Computed values

compound	space group	theory	result
NSc$_{2}$	R-3m, rhombohedral	r²SCAN, from the optical spectrum	Drude plasma energy ħω_p 3.53 eV
ordered LiSn$_{0.5}$Si$_{0.5}$S$_{2}$	I-42m, tetragonal	r²SCAN+rVV10	crystal density 3.06 g/cm^3; formation energy ΔE$_{cp}$ relative to the most competing phases 25 meV/atom; cohesion energy 3.99 eV/atom